Simulation summary

WGe$_{2}$ (tungsten digermanide) (I4/mmm) / SOGGA / electronic density of states near the Fermi level (within about 0.4 eV) 0.270 states/eV per atom
AgAuSc, thin (110)-oriented layer, around 7 angstroms thick, outermost silver swapped out for copper / HISS / electronic density of states near the Fermi level (within about 0.2 eV) 0.488 states/eV per atom